DFT results

[DFT (r2SCAN)] Sc2TeSe in P-6m2: K0 = 75 GPa
[r²SCAN+U] tetragonal MnCmO₄ in No. 141: Mn-projected spin moment magnitude from a calculation with spin-orbit coupling = 1.62 μB, abs(ms) on Cm (SOC) = 6.20 μB
[DFT (r2SCAN)] cubic PtAlSn in No. 216: mean Pt Bader volume = 30.6 Å^3, mean Al Bader volume = 7.8 Å^3, mean Sn Bader volume = 20.2 Å^3
[DFT (r2SCAN)] hexagonal Li₃Co₂H₉ in No. 194: VB1–VB2 splitting = 0.00 eV